Computed values

1:2 ordered perovskite Nb₂CoBa₃O₉ / r²SCAN+U / distance to the next valence band of its spin 0.02 eV
TaY₆O₁₂ in R3̄ / DFT-r2SCAN / distance to the next valence band of its spin 0.00 eV
NpCuFrSe₃ in Cmcm / r²SCAN+rVV10 / distance to the next valence band of its spin 0.01 eV
GaCeSe₂ in P2₁/m / DFT-r2SCAN / distance to the next valence band of its spin 0.00 eV
Pd₂Ag₅F₁₂ in P1̄ / DFT-r2SCAN / distance to the next valence band of its spin 0.07 eV
MnCaO₃ in Cmcm / r²SCAN+U / distance to the next valence band of its spin 0.00 eV
CeAl(BO3)2 in R-3 / r²SCAN+U / distance to the next valence band of its spin 2.52 eV / distance to the valence top of the other spin 2.54 eV
Ba2MnNbO6 in I4/mmm / r²SCAN+U / distance to the next valence band of its spin 1.05 eV